Computed values

HSE06 predicts that a (100)-oriented surface of Ca3Pd intermetallic (Pnma) (thickness t = 7.7 Å) (remark: doubtful: it includes the strain energy of another functional's geometry) has a surface energy of 0.60 J/m².

HSE12s+SOC predicts that the (11-20) surface of LaCu2InO4 (P-3m1) (7.2 Å film) (remark: doubtful: it includes the strain energy of another functional's geometry) has a surface energy of 0.54 J/m².